Computed values

H monomer on Ti(0001) | transition-state theory on PBEsol (remark: the same calculation in r2SCAN+rVV10 missed its lab check on barriers; the program warned about an electronic state) | surface-diffusion hop rate per path, lowest-barrier direction, 25 °C 1.5e+09 s⁻¹ | surface-diffusion hop rate per path, lowest-barrier direction, 100 °C 1e+10 s⁻¹ | surface-diffusion hop rate per path, lowest-barrier direction, 250 °C 8.7e+10 s⁻¹ | surface-diffusion hop rate per path, lowest-barrier direction, 400 °C 2.9e+11 s⁻¹